Computed values

| compound | symmetry | functional | result |
|---|---|---|---|
| Hf4GaSi | P4/mcc, no. 124 | r²SCAN | volume-normalized absorption cross section of a small nanosphere in water (400–700 nm) 15 μm²/μm³; volume-normalized absorption cross section of a small nanosphere in water (700–1350 nm) 6.0 μm²/μm³ |
| Rb3CuMg2Br9 | C2/m, no. 12 | r²SCAN+rVV10 | m_h* along b 0.58 m_e |
| Ta2CuAu | P4mm | r²SCAN | calculated bandgap energy 0.00 eV |
| Zr4PdCu3 | Cm | r²SCAN | shortest Cu–Cu bond length 2.62 Å; nearest-neighbour Pd–Cu distance 2.65 Å; nearest-neighbour Zr–Cu distance 2.67 Å; nearest-neighbour Zr–Pd distance 2.69 Å |
| LaAu2Ga3 | P6/mmm | r²SCAN | N_5d(E_F) of La in states/(eV·La atom) 0.44; N_4f(E_F) of La in states/(eV·La atom) 0.13; N_5d(E_F) of Au in states/(eV·Au atom) 0.076; N_4s(E_F) of Ga in states/(eV·Ga atom) 0.087; N_4p(E_F) of Ga in states/(eV·Ga atom) 0.20 |
| Mn2Au6Ga | P4_2/mnm, no. 136 | r²SCAN | density of states at the Fermi energy 0.32 per eV per atom |
| SrCa3O4 | Pm-3m, no. 221 | HSE | calculated bandgap energy 5.02 eV |
| Ca2IrIn3 | P63/mmc | r²SCAN | reflectance at a wavelength of 450 nm 53 %; reflectance at a wavelength of 550 nm 53 %; reflectance at a wavelength of 633 nm 55 %; reflectance at a wavelength of 650 nm 55 % |
| GeSCl | Cm, no. 8 | r²SCAN+rVV10 | mean Bader basin volume V_Bader of Ge 16.3 Å³; mean Bader basin volume V_Bader of S 29.1 Å³; mean Bader basin volume V_Bader of Cl 32.1 Å³ |
| ScZrPtGa | Amm2, no. 38 | r²SCAN | interband part of Im ε(ω) at a photon energy of 0.5 eV 41; interband part of Im ε(ω) at a photon energy of 0.75 eV 48; interband part of Im ε(ω) at a photon energy of 1 eV 34; interband part of Im ε(ω) at a photon energy of 1.25 eV 29; interband part of Im ε(ω) at a photon energy of 1.5 eV 31; interband part of Im ε(ω) at a photon energy of 2 eV 19 |
| Mg8AuZn2 | Immm, no. 71 | r²SCAN | average volume per atom 19.5 Å3/atom |
| AgIn2Ga | Amm2, no. 38 | r²SCAN | elastic constant C11 62.5 GPa; elastic constant C12 39.1 GPa; elastic constant C13 51.5 GPa; elastic constant C22 59.1 GPa; elastic constant C23 55.8 GPa; elastic constant C33 83.0 GPa |